Computed values

LAK gives RbTe2O6 [Fd-3m] (r2SCAN structure) (remark: its Fermi surface is small, so slight doping could change this greatly) a product of bulk resistivity and electron mean free path, ρ₀λ, for constant mean free path of 161 ×10⁻¹⁶ Ω m².